CuC2N3 [Cmcm] by r2SCAN+rVV10 -> formation enthalpy 0.32 eV atom⁻¹
orthorhombic Ge3La2Se5Te5 [No. 31] by vdW-DF3-opt2 -> formation enthalpy -0.75 eV atom⁻¹
orthorhombic BNbRe2 [No. 63] by DFT-r2SCAN -> formation enthalpy -0.44 eV atom⁻¹
monoclinic Er4O24RbTa2TlW4 [No. 4] by PBE0 -> formation enthalpy -2.76 eV atom⁻¹
cubic In4PdRu3 [No. 229] by r2SCAN+rVV10 -> formation enthalpy -0.18 eV atom⁻¹
rhombohedral La7Mo7O30 [No. 148] by r2SCAN+U -> formation enthalpy -2.84 eV atom⁻¹
YHF [P4/nmm] by rev-vdW-DF2 -> formation enthalpy -2.23 eV atom⁻¹
InAl3P4 [Pmn21] by DFT-HSE06 -> formation enthalpy -0.63 eV atom⁻¹